First-principles data

With HISS + one-dimensional multiphonon theory with HSE06 coupling, we obtain for O-site C (CO) in ordered Hf0.5Zr0.5O2 (space group Pc) (O position, neighbour shell 2 Hf + 2 Zr averaging 2.19 Å, spin moment 1 μB at q = +5, 0 μB at q = +4) (remark: it has rearranged away from the named sites; one charge is never the lowest (negative U); an unsure charge correction; a lower structure may be missing; other routes probably dominate; such values missed their lab check badly, and real capture can be far faster) a direct MPE electron capture cross section at 300 K (initial charge +5) of 1.7e-24 cm².
Calculations on the vacancy–P complex (VC–PSi) in 4H-SiC (space group P63mc) (at the hexagonal Si site and the quasi-cubic C site, total magnetic moment 0 μB (charge +3) and 1 μB (charge +2), metastable state of charge +2) with HISS + one-dimensional multiphonon theory with HSE06 coupling (remark: the pair isn't bound at some charges; the repulsion is overstated; such values missed their lab check badly, and real capture can be far faster) yield a direct MPE hole capture cross section at 300 K (initial charge +2) of 1.6e-19 cm².
With r2SCAN + one-dimensional multiphonon theory with HSE06 coupling, we obtain for the O–B complex (ON–BSi) in β-Si3N4 (N site with Si coordination number 3 and average bond distance 1.74 Å, supercell moment 1 μB for charge -1, 0 μB for charge -2, metastable atomic arrangement for charge -2) (remark: one charge is never the lowest (negative U); the pair isn't bound at some charges; from an extrapolated curve; other routes probably dominate; such values missed their lab check badly, and real capture can be far faster) a direct MPE hole capture cross section at 300 K (initial charge -2) of 3.2e-22 cm².
With r2SCAN + one-dimensional multiphonon theory with HSE06 coupling, we obtain for the Cu–Sc complex (Cu(i)–Sc(Hf)) in monoclinic HfO2 (spin state with total moment 1 μB for defect charge -1 and 0 μB for defect charge -2) (remark: one charge is never the lowest (negative U); such values missed their lab check badly, and real capture can be far faster) a direct MPE electron capture cross section at 300 K (initial charge -1) of 8.1e-17 cm².
Calculations on the Mo interstitial (Mo(i)) in α-Al2O3 (spin state with total moment 2 μB for defect charge +2 and 1 μB for defect charge +1) with HISS + one-dimensional multiphonon theory with HSE06 coupling (remark: from an extrapolated curve; other routes probably dominate; such values missed their lab check badly, and real capture can be far faster) yield a direct MPE electron capture cross section at 300 K (initial charge +2) of 2.2e-22 cm².
With HISS + one-dimensional multiphonon theory with HSE06 coupling, we obtain for the F–Li complex (F(i)–Li(Ga)) in wurtzite GaN (space group P63mc) (spin state with total moment 1 μB for defect charge 0 and 0 μB for defect charge -1) (remark: the same atoms are lower as another defect; from an extrapolated curve; near or past the s-wave limit, so it only shows fast capture; such values missed their lab check badly, and real capture can be far faster) a direct MPE hole capture cross section at 300 K (initial charge -1) of 2e-14 cm².
Calculations on Zn on Ti's site in anatase TiO2 (space group I41/amd) (net spin 1 μB at charge +1 and 0 μB at charge 0) with HSE06 + one-dimensional multiphonon theory (remark: the same atoms are lower as another defect; other routes probably dominate; such values missed their lab check badly, and real capture can be far faster) yield a direct MPE electron capture cross section at 300 K (initial charge +1) of 1.4e-22 cm², a direct MPE electron capture cross section at 150 K (initial charge +1) of 5.7e-23 cm², a direct MPE electron capture cross section at 450 K (initial charge +1) of 3.8e-22 cm², a direct multiphonon rate coefficient for electron capture at T = 300 K into the defect with initial charge q = +1 of 1.7e-15 cm³/s and an apparent activation energy for thermally activated electron capture, from σ_n(T) near 300 K, capture at charge +1 of 0.06 eV.
With HSE06 + one-dimensional multiphonon theory, we obtain for the Zn–N complex (ZnGa–NO) in monoclinic ZnGaInO4 (space group P2/m) (ordered-cation cell, O site, neighbours 2 Ga + 2 Zn, d_avg = 1.99 Å, M = 2 μB (q = 0), M = 1 μB (q = -1), metastable at q = -1) (remark: one charge is never the lowest (negative U); the pair isn't bound at some charges; other routes probably dominate; near or past the s-wave limit, so it only shows fast capture; such values missed their lab check badly, and real capture can be far faster) a direct MPE hole capture cross section at 300 K (initial charge -1) of 8.3e-15 cm², a direct MPE hole capture cross section at 150 K (initial charge -1) of 9.2e-15 cm², a direct MPE hole capture cross section at 450 K (initial charge -1) of 9.7e-15 cm², a direct multiphonon hole capture coefficient at 300 K for the defect in charge state -1 of 6.7e-08 cm³/s and an activation energy of the hole capture cross section near 300 K for charge state -1 of 0.01 eV.
Calculations on O-site As (AsO) in m-ZrO2 (O site with Zr coordination number 3 and average bond distance 2.09 Å, supercell moment 0 μB for charge +5, 1 μB for charge +4, metastable atomic arrangement for charge +4) with HSE06 + one-dimensional multiphonon theory (remark: it has rearranged away from the named sites; one charge is never the lowest (negative U); from an extrapolated curve; other routes probably dominate; depends on where the coupling is taken; such values missed their lab check badly, and real capture can be far faster) yield a direct MPE electron capture cross section at 300 K (initial charge +5) of 4e-18 cm², a direct MPE electron capture cross section at 150 K (initial charge +5) of 2.1e-18 cm², a direct MPE electron capture cross section at 450 K (initial charge +5) of 1.2e-17 cm², a direct multiphonon rate coefficient for electron capture at T = 300 K into the defect with initial charge q = +5 of 2.7e-11 cm³/s and an apparent activation energy for thermally activated electron capture, from σ_n(T) near 300 K, capture at charge +5 of 0.05 eV.